Computed values

Calculations on tetragonal B2NP (P-4m2, no. 115) ((001) plane strained biaxially by +2.4%, remaining dimensions unchanged) with DFT-LDA yield a computed minimum vertical band gap of 0.435 eV.
With GW (G₀W₀@r²SCAN), we obtain for ZrMo2O8 (C2/c) (+2% uniaxial strain along [100]) a computed minimum vertical band gap of 4.678 eV.
With r2SCAN meta-GGA, we obtain for Ag2ZnO4 (I41/a) (on the lattice of Ag2CdO4) a computed minimum vertical band gap of 1.220 eV.
Calculations on pyrochlore Ta2Ca2O7 (under 2.5 GPa pressure) with DFT (PBEsol) yield a computed minimum vertical band gap of 2.415 eV.